Simulation summary

Crystal  Space group  System  Theory  Calculated band gap [eV]
Ta2VCN2  Ama2, orthorhombic  -  HISS+SOC  0.00
CaIn2PbBr6  R3, rhombohedral  -  sX-LDA  3.38
Ga2STe2  I41md  -  GGA-PBEsol  0.87
K2SnHfSe4  P2/m  +1.12% shear strain between [100] and [010]  HISS+SOC  0.73
Mg2Ti4CN  P-3m1, trigonal  -  HSE  0.00
Ti3Pt2PdZn2Al  Amm2, orthorhombic  -  HSE  0.00
ordered Ba1.5Sr0.5Ag2Se3  Cm, monoclinic  -  GGA-PBEsol  1.01
CdZn2Te3  Cc, monoclinic  -1.5% (001) biaxial strain  HSE  1.99
NaAl2S3I  Cm  on the lattice of AgAl2S3I  HSE  3.22
KY2NbO6  C2/m, monoclinic  -  r²SCAN  4.23
ordered In0.4Al0.6As  I-4m2, tetragonal  same cell size and shape as Ga2Al3As5  DD-PBE0+SOC  1.52
TaRhPb  F-43m, cubic  -  PBEsol0  2.30
MgGa2HfO6  R3  -  RS-DDH  6.20
ordered Sn0.25Si0.75O2  Pmmm, orthorhombic  -  TASK  5.18
Cs2SrOsO6  Fm-3m, cubic  -  HSE  2.37
ordered In0.25Al0.75P0.75Sb0.25  Amm2, orthorhombic  same cell size and shape as GaAl3P3Sb  M05-2X  2.40